Task: estimate the SevenNet-0 (machine-learned potential) result for Hf3S (P6322) (remark: doubtful: it relaxed to a cell whose proportions differ from the given one's by over 8%).
Answer: formation energy per atom -0.67 eV/atom

Q: What does PET-OMat-S (machine-learned potential) give for Bi2Ni2LaMg (P-3m1)?
A: The formation energy per atom is -0.36 eV/atom.

Q: What does r²SCAN give for AlPt2Ti (Fm-3m)?
A: The formation energy per atom is -1.00 eV/atom.

Q: What does WC give for WSnS4 (Pmma) (remark: doubtful: the cells may differ in a second way, such as a distortion that only some of them made, so their differences needn't come from the stated change)?
A: The formation energy per atom is -0.41 eV/atom.

Q: What does LDA give for AlAu6La2 (P-3m1)?
A: The formation energy per atom is -0.71 eV/atom.

Q: What does r²SCAN give for AuNi2Ti2 (P4/mbm) (remark: doubtful: it includes the strain energy of another functional's geometry)?
A: The formation energy per atom is -0.48 eV/atom.

Task: estimate the LDA result for Al6Cu3Pt (P3m1) (remark: doubtful: it includes the strain energy of another functional's geometry).
Answer: formation energy per atom -0.40 eV/atom

Task: estimate the PET-MAD-S 1.6 (machine-learned potential) result for Ge2W (I4/mmm).
Answer: formation energy per atom 0.13 eV/atom

Q: What does LDA give for Ba2SnTiO6 (P4/mmm) (started as P4/mmm)?
A: The formation energy per atom is -3.11 eV/atom.

Task: estimate the PBEsol result for ordered Sc3Zr0.5Ti0.5O (Cm).
Answer: formation energy per atom -1.19 eV/atom

Q: What does HSE06 give for ordered TaMn2Ge0.5Si0.5 (P4/mmm) (remark: doubtful: it relaxed to a cell whose proportions differ from the given one's by over 8%)?
A: The formation energy per atom is 0.01 eV/atom.

Task: estimate the LAK result for BiAlSe (Pnma).
Answer: formation energy per atom -0.48 eV/atom

Q: What does LDA give for AlSc2CuO5 (P3m1) (remark: doubtful: it includes the strain energy of another functional's geometry)?
A: The formation energy per atom is -3.03 eV/atom.

Task: estimate the PBEsol+D3(BJ) result for Ga3B3As4P2 (P3m1) (remark: doubtful: it includes the strain energy of another functional's geometry).
Answer: formation energy per atom 0.05 eV/atom

Task: estimate the WC result for LaCa2SbO6 (P21/c) (remark: doubtful: it includes the strain energy of another functional's geometry).
Answer: formation energy per atom -2.77 eV/atom

Q: What does r²SCAN give for CuZn2AlTe4 (Ama2)?
A: The formation energy per atom is -0.48 eV/atom.

Task: estimate the r²SCAN result for Pd3MnTi4 (P4/mmm).
Answer: formation energy per atom -0.46 eV/atom

Measurements on Ni3Ti (hexagonal, P63/mmc) find a formation enthalpy of -33.5 kcal/mol (298 K).
Q: What does r²SCAN give for Ni3Ti (P63/mmc)?
A: The formation energy per atom is -0.46 eV/atom.

Q: What does SCAN give for ZrMgK2Se3S (P1) (remark: doubtful: it includes the strain energy of another functional's geometry)?
A: The formation energy per atom is -1.57 eV/atom.

Task: estimate the HSE06 result for Mn3Al2Sn (Cmmm) (remark: doubtful: it includes the strain energy of another functional's geometry).
Answer: formation energy per atom 0.13 eV/atom

Task: estimate the MS-B86bl result for AgCu2Sn3S8 (R-3m) (remark: doubtful: it includes the strain energy of another functional's geometry).
Answer: formation energy per atom -0.21 eV/atom

Task: estimate the r²SCAN result for CrMg3O6 (R3).
Answer: formation energy per atom -2.38 eV/atom

Q: What does r²SCAN give for Sn2RuZr4Hf2 (Amm2)?
A: The formation energy per atom is -0.46 eV/atom.

Task: estimate the r²SCAN result for GaFe6Ge (P4/mmm).
Answer: formation energy per atom -0.11 eV/atom